DFT results

Sb replacing Si at the coincidence heterointerface of the tetragonal polymorph of WSi2, (110) face, and the Ti-terminated (111) face of TiN (0.71 nm² of interface per solute atom, surface cell ratio 4:9, relative rotation 0.2°, residual TiN strain 1.2% / 0.4%) was studied in DFT (r2SCAN) (remark: not checked against measurements; an idealized interface, with no sites tried inside the TiN; the conductor would break within itself first), where its free-surface segregation energy from a substitutional site in bulk WSi2 (negative if bound) (solute on the TiN fracture surface) equals -3.55 eV.